CaNaAt$_3$ (P6$_3$/mmc, hexagonal), 3 GPa by optB88-vdW => volume 40 Å³ per atom
Ag$_3$Au$_2$ (R-3m, rhombohedral) by PET-MAD-S 1.6 (machine-learned potential) => volume 18 Å³ per atom